compound & symmetry & system & method & remark & result \\
\hline
TaWS2Se2 & Pm & sheet, 1 layer & r²SCAN+rVV10 & - & average DOS within approximately ±0.2 eV of the Fermi level 0.451 states/eV per atom \\
ZrHfCa$_{2}$S$_{6}$ & R3 & - & WC & - & ΔE$_{mix}$ vs. R32 CaZrS$_{3}$ and R32 CaHfS$_{3}$ -0.131 meV atom⁻¹ \\
TiPdSi2 & Pmn21 & (100) surface, 9.8 Å film & GGA-PBE & - & vacuum work function 4.4 eV \\
K4NaCl5 & C2/m & (100) surface, 19.1 Å film & GGA-PBE & - & computed band gap E$_{g}$ 3.7 eV \\
Na$_{3}$OCl & Pm-3m & Li atom occupying a Na lattice site, substitution level 1/24 & HSE06@PBE & - & computed widest band gap in the vicinity of the Fermi level 3.765 eV; computed HOMO-LUMO energy gap ΔE$_{HL}$ 3.765 eV \\
NbScN$_{2}$Br$_{2}$ & - & C atom occupying a N lattice site (site 2 of 2) in a sheet, 25% C doping & GGA-PBE & doubtful: the moment doesn't fit the electron count, so bands are partly filled on this k-mesh & computed widest band gap in the vicinity of the Fermi level 0.398 eV; computed HOMO-LUMO energy gap ΔE$_{HL}$ 0.000 eV \\
In2GaAl2P5 & I-4m2 & neutral P vacancy (next to 4 Al), 30-atom cell, from the pure elements & PET-OMat-S+D3(BJ) (machine-learned potential) & - & formation energy 4.0 eV \\
fcc Hf (110) surface & - & 4.7-Å-thick slab & rSCAN & doubtful: it includes the strain energy of another functional's geometry & surface energy per unit area 1.8 J/m^2 \\
AuI & P42/ncm & sheet, 3 layers & LDA & - & hole effective mass m$_{h}$* harmonically averaged over directions 0.383 m₀ \\
ordered Ge$_{0.5}$Si$_{0.5}$O$_{2}$ (100) surface & P-42$_{1}$m & 4.3-Å-thick slab & GGA-PBE & doubtful: it includes the strain energy of another functional's geometry & surface energy per unit area 0.9 J/m^2 \\
Cd$_{4}$BeSe$_{2}$Te$_{3}$ (010) surface & Cm & 4.3-Å-thick slab & LAK & - & valence band maximum below the vacuum level 5.8 eV \\
Ti$_{3}$SeS$_{2}$ & Cm & Zr atom occupying a Ti lattice site (next to 3 S and 3 Se), substitution level 1/18 & GGA-PBEsol & - & unit-cell edge length a 8.668 Å; unit-cell edge length b 3.284 Å; c 6.550 Å; ⟨d$_{NN}$⟩ (dopant site, 6-fold coordination) 2.558 Å; volumetric strain based on volume per atom 1.308 % \\
NaBiSeS & I41md & - & LDA & doubtful: the cell and its end members may not have kept one structure & ΔE$_{mix}$ vs. I41/amd NaBiS$_{2}$ and I41/amd NaBiSe$_{2}$ 9.993 meV atom⁻¹ \\
SrC$_{2}$-I & - & neutral C vacancy defect, 24-atom supercell & GGA-PBE & doubtful & largest on-site spin moment 0.478 μ_B \\
Mg3ZnO4 & R-3m & (11-20) surface, 4.5 Å film & GGA-PBE & doubtful: it includes the strain energy of another functional's geometry & surface energy per unit area 2.2 J/m^2 \\
3R-MoS$_{2}$ & R3m & 2D form, 2 layers thick & GLLB-SC & - & computed direct band gap 2.142 eV \\